Computed values

When the interface of GaAsSb (Sb content 87.5%) with AlAsSb (Sb content 75%) grown on In0.25Al0.75Sb(001) is calculated with HSE06+SOC, the ΔE_c (AlAs0.25Sb0.75 relative to GaAs0.125Sb0.875) is 0.524 eV, the ΔE_v (GaAs0.125Sb0.875 relative to AlAs0.25Sb0.75) is 0.510 eV, the calculated E_g(GaAs0.125Sb0.875) is 0.0926 eV and the calculated E_g(AlAs0.25Sb0.75) is 1.13 eV.
We ran HSE06+SOC on the interface of InGaAs (In content 43.75%) with InAlAs (In content 43.75%) grown on In0.82Al0.18As(001) and found that its ΔE_c (In0.4375Al0.5625As relative to In0.4375Ga0.5625As) is 0.602 eV, its ΔE_v (In0.4375Ga0.5625As relative to In0.4375Al0.5625As) is 0.315 eV, its calculated E_g(In0.4375Ga0.5625As) is 0.358 eV and its calculated E_g(In0.4375Al0.5625As) is 1.27 eV.
When the interface of InGaN (In content 37.5%) with InGaN (In content 18.75%) grown on ZnO(0001) is calculated with HSE06+SOC, the ΔE_c (In0.1875Ga0.8125N relative to In0.375Ga0.625N) is 0.409 eV, the calculated E_g(In0.375Ga0.625N) is 1.87 eV and the calculated E_g(In0.1875Ga0.8125N) is 2.40 eV.
We ran HSE06+SOC on Ge/GaAs0.6875Sb0.3125 on In0.3125Al0.25Ga0.4375As(110) (remark: this method failed a lab check: barrier for electrons) and found that its ΔE_c (GaAs0.6875Sb0.3125 relative to Ge) is 0.272 eV.
When In0.125Ga0.875As0.25Sb0.75/Al0.6875Ga0.3125As0.125Sb0.875 on InAs(001) is calculated with HSE06+SOC, the ΔE_c (Al0.6875Ga0.3125As0.125Sb0.875 relative to In0.125Ga0.875As0.25Sb0.75) is 0.782 eV, the ΔE_v (In0.125Ga0.875As0.25Sb0.75 relative to Al0.6875Ga0.3125As0.125Sb0.875) is 0.283 eV, the calculated E_g(In0.125Ga0.875As0.25Sb0.75) is 0.344 eV and the calculated E_g(Al0.6875Ga0.3125As0.125Sb0.875) is 1.41 eV.
We ran HSE06+SOC on Zn0.5625Cd0.4375Se/MgSe on Zn0.625Cd0.375Se(001) and found that its ΔE_c (MgSe relative to Zn0.5625Cd0.4375Se) is 0.881 eV, its ΔE_v (Zn0.5625Cd0.4375Se relative to MgSe) is 0.858 eV, its calculated E_g(Zn0.5625Cd0.4375Se) is 1.80 eV and its calculated E_g(MgSe) is 3.54 eV.
When the interface of ZnSe with MgSTe (Te content 25%) grown on GaAs(110) is calculated with HSE06+SOC, the ΔE_c (MgS0.75Te0.25 relative to ZnSe) is 0.528 eV, the calculated E_g(ZnSe) is 2.32 eV and the calculated E_g(MgS0.75Te0.25) is 2.93 eV.
We ran HSE06+SOC on the interface of Ge with SiGe (Ge content 68.75%) grown on Si0.125Ge0.875(001) and found that its ΔE_c (Si0.3125Ge0.6875 relative to Ge) is -0.127 eV, its ΔE_v (Ge relative to Si0.3125Ge0.6875) is 0.248 eV, its calculated E_g(Ge) is 0.707 eV and its calculated E_g(Si0.3125Ge0.6875) is 0.827 eV.